First-principles data

third transition state in the aqueous cleavage of the Zn-O bond of Zn(OH)(H2O)2-OSn(OH)3 (a cluster model of an oxide of In, Ga, Zn or Sn, such as IGZO or ITO) by H2O2 (keeping its O-O bond), 3 further explicit waters, etchant at 1 mol/L, a path on which the metal first binds the new group; at this point: Zn-O breaks; ωB97M-V/SMD//B3LYP-D4; WBI(Zn–O_leaving) 0.03; IAO atomic charge at the Zn centre 1.56 e; charge of the departing O atom in the intrinsic atomic orbital basis -0.92 e